Simulation summary

At the HSE06 on r2SCAN+rVV10 geometries level, orthorhombic antipolar Hf<sub>0.5</sub>Zr<sub>0.5</sub>O<sub>2</sub> (space group No. 61, Pbca) containing aluminum on 6.25% and tantalum on 6.25% of its cation sites (0% biaxial strain relative to the polar phase's (001) plane, lowest-energy orientation for this phase, one Hf<sub>14</sub>Zr<sub>14</sub>Al<sub>2</sub>Ta<sub>2</sub>O<sub>64</sub> SQS cell) (remark: not checked against measurements) shows an energy above the polar Pca2_1 film of 21.5 meV per formula unit.
At the RPBE level, cubic aluminum arsenide (AlAs) (space group F-43m) (isotropic in-plane tensile strain, (111) orientation, out-of-plane lattice spacing optimized) shows a mean in-plane Cauchy stress at a biaxial strain of 0.8% of 1.14 GPa, a mean in-plane Cauchy stress at a biaxial strain of 2% of 2.72 GPa, a mean in-plane Cauchy stress at a biaxial strain of 4% of 5.05 GPa, a mean in-plane Cauchy stress at a biaxial strain of 6% of 6.96 GPa, a mean in-plane Cauchy stress at a biaxial strain of 8% of 8.49 GPa and a mean in-plane Cauchy stress at a biaxial strain of 10% of 9.68 GPa.
At the HSE level, F-decorated O vacancy near the interface of amorphous Al<sub>2</sub>O<sub>3</sub> on amorphous SiO<sub>2</sub> (2.6 Å from interface 1 on the amorphous Al<sub>2</sub>O<sub>3</sub> side) (remark: one site in one model) shows a net magnetic moment (spin only) in charge state +1 of 0.00 μB, a shortest bond length of the F atom, to Al, charge state +1 of 1.662 Å and an IAO charge of the F atom, charge state +1 of -0.54 e.
According to r²SCAN, cubic niobium metal (Nb) (space group Im-3m) (under uniaxial tension along [111], all other stress components relaxed) has a deformation energy ΔE at 1% strain in tension of 0.2 meV per atom, a deformation energy ΔE at 2.5% strain in tension of 1.5 meV per atom, a deformation energy ΔE at 3.8% strain in tension of 3.4 meV per atom, a deformation energy ΔE at 4.4% strain in tension of 4.5 meV per atom, a deformation energy ΔE at 5% strain in tension of 5.6 meV per atom and a deformation energy ΔE at 7.5% strain in tension of 11.9 meV per atom.
At the DD-RSH-CAM level, interstitial tungsten in rhombohedral perovskite LAO (remark: a lower state may be missing; the guest may have taken a host atom's site; this method missed its lab check) shows a highest thermodynamically stable charge state of 6 e.
According to HSE, a bismuth atom occupying a hafnium lattice site in zircon-type hafnium orthosilicate (charge 0, spin 1/2, about D2d symmetry, nucleus: Bi with 8 O at 2.21 to 2.35 Å, part of the defect and with the most spin) has a Voronoi spin population of the atom of 0.268 electrons, a s contribution to the site's PAW-sphere spin magnetisation of 0.319 electrons, a site-projected net spin of p character (PAW sphere) of -0.021 electrons and a d-projected spin magnetization within the atom's PAW sphere of -0.001 electrons.
According to r²SCAN, a free-standing 0.62 nm diameter [111] nanowire of ZrN (space group Fm-3m) (20 atoms per repeat, as Zr10N10) (remark: magnetic here, unlike the bulk, perhaps spuriously; another spin state competes) has a smeared DOS at E<sub>F</sub> (Fermi level inside the gap) of 0.0443 states/(eV atom).
At the GGA-PBEsol level, RbNbO<sub>3</sub> perovskite (stress-free, space group Amm2, pseudocubic axes a ≤ b ≤ c) (remark: not checked against measurements; the perovskite cell is probably only metastable; one mode may be slightly unstable) shows an average inter-octahedral bond angle at the shared anions of 170.5 deg and a maximum angular distortion of the unit cell from 90° of 0.3 deg.
At the r2SCAN with half a core hole level, an O atom (neighbours Ga at 1.86 Å (which has 4 O), In at 2.06 Å (5 O), In at 2.15 Å (5 O)) in amorphous In-Ga-Zn-O (In:Ga:Zn = 1:4:1) (defect-free, melt-quenched sample 1, broadened by 1 eV, energy scale aligned to the experimental peak of ZnO) (remark: such values missed their lab check; a learned potential made the glass) shows an E<sub>onset</sub> (O K-edge, σ = 0.25 Mb) of 531.92 eV, an intensity-weighted mean energy of the O K-edge absorption (528–548 eV) of 538.83 eV, an O K-edge XAS peak position (1st of 3 peaks) of 533.7 eV, an O K-edge photoabsorption peak location (no. 2 of 3) of 536.4 eV and an O K-edge XANES peak position (peak 3 of 3) of 547.0 eV.
According to rev-vdW-DF2, the band of the torsion of OH bonded to Hf (one mode per cell) at the reacting site after the step Hf-O-H* + SiMe3(NMe2) → Hf-O-SiMe3* + HNMe2 (earlier: HfCl4 binds at O-H and loses Cl as HCl, then H2O replaces the grafted group's Cl with OH, releasing HCl (three times)) on (101)-oriented alpha-cristobalite SiO<sub>2</sub> with 4.9 Q3 Si-OH surface sites per nm² (supercell cross-section 1.6 nm²) (remark: not checked against measurements; another conformer than in r2SCAN+rVV10; the product may have lower forms; less sure, as it couples to atoms that were held) has an IR intensity per cell from the dynamic dipole normal to the surface of 15 km/mol.
According to G0W0@ωB97X-D3(BJ)//ωB97X-D3(BJ), gaseous Ir(hfac)(cod) (name: (1,5-cyclooctadiene)(hexafluoroacetylacetonato)iridium) (remark: not checked against measurements) has a binding energy of the occupied level numbered 1 from the HOMO, degenerate sets counted once of 7.6 eV, a binding energy of the occupied level numbered 2 from the HOMO, degenerate sets counted once of 8.2 eV, a binding energy of the occupied level numbered 3 from the HOMO, degenerate sets counted once of 8.8 eV, a binding energy of the occupied level numbered 4 from the HOMO, degenerate sets counted once of 10.0 eV, a binding energy of the occupied level numbered 5 from the HOMO, degenerate sets counted once of 10.2 eV and a binding energy of the occupied level numbered 6 from the HOMO, degenerate sets counted once of 11.5 eV.
According to r²SCAN, an H atom (neighbours In at 1.85 Å (which has 5 O), In at 1.95 Å (5 O); nearest O at 2.49 and 2.63 Å; H at 2.08 Å) at an O vacancy holding two H (charge 0; as two H on metals; the missing O was bonded to 3 In and 1 Ga; nearest metals Ga at 2.1 Å, In at 2.2 Å, In at 2.2 Å, In at 2.3 Å and In at 3.6 Å) in amorphous In-Ga oxide (In:Ga = 3:1) (remark: such values missed their lab check, which had only other elements; a learned potential made the glass) has a ²H quadrupole coupling constant C_Q of 0.071 MHz and an asymmetry parameter η of the electric field gradient tensor of 0.03.
At the LAK on r2SCAN geometries level, a Ga atom (bonded to 4 O; 3.87 Å from the defect) at interstitial H (charge -1; as a hydroxyl; nearest metals Zn at 2.5 Å, Ga at 2.5 Å, Zn at 2.6 Å, Ga at 2.7 Å and Zn at 2.8 Å) in amorphous In-Ga-Zn-O (In:Ga:Zn = 1:1:2) (remark: such values missed their lab check; a learned potential made the glass; metals trap two of the electrons, and in HSE06 such forms are almost never as stable as charge +1; includes a lasting rearrangement of the glass; the sign means little, as η is near 1) shows a nuclear quadrupole coupling constant C_Q of ⁷¹Ga of -8.3 MHz.
At the rev-vdW-DF2 level, an ordered monolayer of the alcohol C18H38O (R-OH → RO* + H*, R = octadecyl, H* on a surface anion) on bare MgO(100) (4.55 molecules per nm², 2 per cell) (remark: this kind of calculation missed its lab check; such changes were mostly too negative; protons moved, so the layer isn't quite the equation's product) shows a work function change upon coating (vacuum level shift, no band bending) of 0.01 eV.
At the PBEsol ΔSCF on r2SCAN+rVV10 geometries level, a surface O atom (bonded to H and Al, and to W of the adsorbate; donating 2 H bonds to O; 0.7 Å above the adsorbate-free surface's top heavy atom) beside intact adsorbed WOCl4 on hydroxylated α-Al<sub>2</sub>O<sub>3</sub>(0001) termination with 15.3 μ-OH/nm² (adsorbed at an areal density of 0.73/nm²) (remark: its lab check passed, but had no case like this; a bond of the surface opens) shows a binding energy E<sub>b</sub> of the oxygen 1s level with respect to the vacuum level of the surface without adsorbates (calibrated to one measured line) of 536.20 eV and a XPS chemical shift of O 1s from the substrate component of 1.86 eV.
At the r2SCAN with semicore states level, an O atom (bonded to 1 Ga and 2 Zn at 1.81 to 2.01 Å) in amorphous oxide of Ga and Zn in the atomic ratio 1:1 (melt-quench model no. 4, without defects) (remark: such values missed their lab check; a learned potential made the glass) shows a C_Q(¹⁷O) of 4.97 MHz.
At the LAK + Landauer transport level, Si at the grain boundary of a Σ5 (001) twist bicrystal of fcc Ir (substitutional at Ir site, 1.35 solute atoms/nm²) (remark: the same calculation in r2SCAN missed its lab check on pure metals' clean boundaries; may not be converged) shows a Δγ<sub>GB</sub> (specific resistance change from the clean GB) of 0.038 fΩ m², an ASR (area-specific resistance) of 0.662 fΩ m², a mean electron reflectance of 56.9 % and a conductance per area from the Landauer formula of 0.8593 ×10¹⁵ S/m².
At the RPBE on rescaled rev-vdW-DF2 geometries level, a single germanium atom substituted into the titanium lattice 2.2 Å beneath the (0001) face (remark: the same calculation in rev-vdW-DF2 missed its lab check on pure metals; magnetic, but relaxed without spin) shows an E<sub>f</sub>(Ge_Ti) with respect to solid Ge and Ti of -1.15 eV and a segregation energy ΔE<sub>seg</sub> referenced to a like site 4.5 Å beneath the surface (negative values favour this site) of 0.24 eV.
According to PBEsol ΔSCF on r2SCAN+rVV10 geometries, a Mg atom (in C10H8Mg; bonded to 7 C, and to 3 Ta of the surface) of reacted MgCp2 (split into C10H8Mg (on Ta) and 2 × H (on Ta)) on bare Ta(110) (coverage 0.81 per nm²) (remark: its lab check passed, but had no case like this; its calibration, in a metal, may not carry over; other products may be lower) has a Mg 2p3/2 binding energy (referenced to the Fermi level, calibrated to one measured line) of 50.26 eV.
According to r2SCAN + T-matrix and Boltzmann transport, Na on Zn's site in ZnInGaO4 (space group R3m) (ordered model, charge -1, no free-carrier scattering, 1e20 defects/cm³) (remark: this method missed its lab check on dopants that give free carriers; the defect's scattering is probably a little low; the change in the bonds probably reaches beyond the atoms calculated; the real, disordered material conducts heat much less well) has a c-axis lattice thermal conductivity κ<sub>L</sub> at room temperature of 16.3 W m⁻¹ K⁻¹.
According to HSE06-D3(BJ) on r2SCAN+rVV10 geometries, 1H-MoS<sub>2</sub> monolayer (free-standing) with two nearest-possible S vacancies on opposite faces, plus one H atom (at its landing site) has a total spin magnetic moment of 1 μB and a theoretical band gap at Γ for a periodic sheet of 79 atoms of 1.11 eV.
According to r²SCAN, an ordered alloy with Ge on 1 of 8 In sites in InP (space group F-43m) (neutral In7GeP8 cell of symmetry F-43m, in tension along [111], other stresses relaxed) has a separation of the germanium–phosphorus neighbours most extended by the load at 12.5% applied tensile strain of 2.850 Å, a separation of the germanium–phosphorus neighbours most extended by the load at 15% applied tensile strain of 2.989 Å, a separation of the germanium–phosphorus neighbours most extended by the load at 17.5% applied tensile strain of 3.154 Å and a separation of the germanium–phosphorus neighbours most extended by the load at 20% applied tensile strain of 3.332 Å.
At the r2SCAN+rVV10 level, rock-salt MgO with 1 Al for Mg and 1 Li for Mg in 16 formula units (lowest arrangement found, stress-free, space group I4/mmm) (remark: not checked against measurements) shows a mean bond distance around Mg of 2.085 Å, a shortest Mg bond length of 2.036 Å, an effective coordination number of Mg of 6, a greatest distance of any Mg atom from its ideal site of 0.04 Å, a mean bond distance around Li of 2.160 Å and a shortest Li bond length of 2.126 Å.
At the r2SCAN molecular dynamics level, the C recoil in hexagonal silicon carbide (SiC) (space group P6<sub>3</sub>mc) (single 51.4 eV recoil event, 4H structure, one of the nonequivalent lattice sites, 4-fold coordinated by Si, 192-atom simulation cell, T = 0 K, initial velocity along [0.45 0.55 -1 0.12] at 26° to a nearest-neighbor direction, aimed 0.8 Å wide of the C atom 3.0 Å ahead) shows a distance between the recoiling atom and its original site 271.04 fs into the recoil of 2.61 Å.